Simulation summary

DD-PBE0 on HSE06 geometries predicts that fluorine replacing oxygen paired with aluminum replacing hafnium in ferroelectric orthorhombic HfO2 (charge -1, spin 1/2, on the O site with 3 Hf at a mean 2.10 Å, about C1 symmetry, nucleus: Hf with 7 O at 2.04 to 2.27 Å, 5.94 Å from the atom with the most spin) (remark: this charge is never the stable one; the electron may be partly the host's own) has an integrated spin magnetization in the atom's Voronoi volume of 0.004 electrons.
r²SCAN on HSE06 geometries gives Os on Si's site in 4H-SiC in P63mc (4H polytype, charge +2, spin 1, on the quasi-cubic site of Si, about C3v symmetry, nucleus: C with 1 Os at 1.94 Å and 3 Si at 1.94 Å, 1.94 Å from the atom with the most spin) an integrated spin magnetization in the atom's Voronoi volume of 0.095 electrons.